DFT results

DFT (PBEsol) run on TiZr2S3Se3 in P3m1, No. 156 (remark: doubtful: the gap is so narrow that the bands may be crossed or inverted) finished: theoretical min. direct gap = 0.226 eV
DFT (PBE) run on VTaCSi in R3m, No. 160 finished: near-Fermi-level density of states (DOS, window half-width ≈ 0.2 eV) = 0.898 states/eV per atom, Fermi-surface average of v_F = 3.482 10⁵ m/s